## wurtzite AlN with In on 16.7% of the cation sites, (0001) film at -3% biaxial strain, one quasi-random Al40In8N48 cell, single domain
DFT-LDA results
remark: not checked against measurements
piezoelectric modulus e33: 0.99 C/m²
piezoelectric modulus e31: -0.81 C/m²
piezoelectric modulus e15: -0.60 C/m²
effective piezoelectric stress coefficient e31,f of a clamped film: -1.08 C/m²

## reaction 21/4 RhSi(s) + RhF6(g) → 5/4 Rh5Si3(s) + 3/2 SiF4(g)
RPBE//rev-vdW-DF2 results
remark: this method missed its lab check, putting depositions too far uphill
electronic reaction energy ΔEr: -13.30 eV
Gibbs free energy of reaction at 200 °C and 1 bar partial pressure of each gas: -13.74 eV
Gibbs free energy of reaction at 300 °C and 1 bar partial pressure of each gas: -13.84 eV
Gibbs free energy of reaction at 400 °C and 1 bar partial pressure of each gas: -13.93 eV

## HCOO on CO-precovered Ru(0001) (9.8 CO/nm²), A = 1.02 nm²
rev-vdW-DF2 results
shortest O–Ru bond length between adsorbate and surface: 2.12 Å
maximum O–C bond distance in the adsorbate: 1.30 Å
length of the C–H bond in the adsorbed state: 1.10 Å

## amorphous HfO2 with 6.7 F per nm², ligand transfer F* + Ga(NMe2)3 → NMe2* + GaF(NMe2)2, which hands NMe2 to a top Hf atom (originally bonded to 5 F and 1 O), 1.19 nm² cell
r2SCAN+rVV10 results
remark: not checked against measurements; one patch of a glass that a learned potential made; the product has a lower form; the surface is metastable, as it has a lower form
E_rxn, isolated reactants to isolated products: 0.35 eV
ΔE_des of the gaseous product: 1.44 eV

## CoO(iPr-amd) adsorbed on Co(0001), iPr-amd: N,N'-diisopropylacetamidinate
rev-vdW-DF2 results
q_Bader(ads): -0.95 e
ΔΦ upon adsorption (1 adsorbate per 1.33 nm²): -1.42 eV
highest harmonic wavenumber of the adsorbate: 3059 1/cm

## (101) surface of α-cristobalite SiO2 with 4.9 Q³ silanols per nm², reaction O-H* + SiH2I2 → O-SiHI2* + H2 (first ligand exchange), simulation cell of area 1.63 nm²
transition-state theory on r2SCAN+rVV10 results
remark: this method missed its lab check on barriers
log10 of the reaction rate per free site (s⁻¹) from the gas phase at 1 Torr and 100 °C: -12.1
log10 of the reaction rate per free site (s⁻¹) from the gas phase at 1 Torr and 200 °C: -9.6
log10 of the reaction rate per free site (s⁻¹) from the gas phase at 1 Torr and 300 °C: -7.9
log10 of the reaction rate per free site (s⁻¹) from the gas phase at 1 Torr and 400 °C: -6.7
log10 of the rate constant (s⁻¹) for reaction from the adsorbed state at 100 °C: -6.4
log10 of the rate constant (s⁻¹) for reaction from the adsorbed state at 200 °C: -2.6

## the gas-phase dissociative ionization e⁻ + PbOCl → PbO⁺ + Cl + 2 e⁻
ωB97M-V//ωB97X-D3(BJ) results
remark: not checked against measurements
thermochemical onset at 0 K: 11.02 eV

## isolated system of one neutral sodium atom and one neutral molybdenum atom, lowest-energy state found, zero impact parameter, as a function of c.m. collision energy
scalar-relativistic PBE0 results
remark: not checked against measurements
turning-point distance for a collision energy of 1000 eV: 0.4888 Å
turning-point distance for a collision energy of 3000 eV: 0.3198 Å